Ni2CoCuSn4 (space group P-3m1)
functional: PBEsol
enthalpy of formation: -0.18 eV atom⁻¹

Pd5RhCo10 (space group C222)
functional: PET-OMat-S (machine-learned potential)
V/N: 12.6 Å3/atom

ruthenium monosilicide (RuSi) (space group P4/nmm, no. 129)
functional: TM
electronic DOS in a window of about ±0.2 eV centered on the Fermi energy: 0.488 states/eV per atom
average Fermi velocity: 3.848 10⁵ m/s

Mg₃MoN₄ (space group Pmn2₁, no. 31), +1.5% biaxial strain in the (010) plane
functional: PBEsol+DMFT
maximum long-time d-shell magnetic moment in the paramagnetic phase: 0.041 Bohr magnetons
max. d-shell μ_inst: 1.651 Bohr magnetons